DFT results

Task: estimate the HSE06 result for monoclinic Al3V2 [C2/m] (remark: without LO-TO splitting).
Answer: highest phonon wavenumber at q = 0 (without LO–TO splitting) 380 cm⁻¹

Q: What does r²SCAN give for orthorhombic PtCs2Cl2Br2 [Pmm2] (remark: without LO-TO splitting)?
A: The highest phonon wavenumber at q = 0 (without LO–TO splitting) is 302 cm⁻¹.

Q: What does r²SCAN give for Ti3NbPd8 [C2/m] (remark: doubtful: this method may have relaxed the cell to another structure than the given one; without LO-TO splitting)?
A: The highest phonon wavenumber at q = 0 (without LO–TO splitting) is 258 cm⁻¹.

Q: What does PET-MAD-S 1.6 (machine-learned potential) give for Li2BaSiS4 [I-42m] (remark: without LO-TO splitting)?
A: The highest phonon wavenumber at q = 0 (without LO–TO splitting) is 503 cm⁻¹.